## copper (Fm-3m), substitutional Ta-Ta pair on Cu sites, 3.57 Å pair in a 108-site cell, parent sites 3.57 Å apart, 4 host atoms common to both first shells
r2SCAN results
remark: this method missed its lab check on indium's pairs in Cu and Ag; the interaction reaches far, so further shells and periodic images may matter
E$_{bind}$ (> 0 attractive, < 0 repulsive): 0.129 eV

## Mo (Im-3m), Cl-H pair (Cl on Mo's site and interstitial H), 108-site supercell
RPBE on rescaled r2SCAN geometries results
remark: not checked against measurements
E$_b$ of the most stable configuration found (E$_b$ > 0 for attraction): 0.557 eV

## aluminium (Fm-3m), Cu_Al-N_i pair, 108-site cell, d$_{pair}$ = 3.38 Å, 2 host neighbors in common, CN(N–Al) = 4
RPBE on rescaled r2SCAN geometries results
remark: not checked against measurements; may not be converged with the k-mesh
E$_{bind}$ (> 0 attractive, < 0 repulsive): 0.006 eV